DFT results

Formula	Space group	Case	Method	Remark	Result
CrGaB2O6	R-3	uud spin arrangement	LDA	-	largest spin moment on one atom 2.665 μB; energy relative to the parallel start 0.281 meV per Cr atom
MnVSe3	P21/m	-	LDA	doubtful: it includes the strain energy of another functional's geometry	formation energy -0.5 eV per atom